Simulation summary

r2SCAN+D3(BJ) run on Mg2BeS3 (Cc) finished: calculated band gap = 3.84 eV
GGA-PBEsol run on Ga3AlAs2Sb2 (R3m), under uniaxial strain of +2% in the [1-100] direction, other dimensions fixed finished: energy relative to the unstrained cell = 3.075 meV/atom, uniaxial stress, positive in tension = 1.950 GPa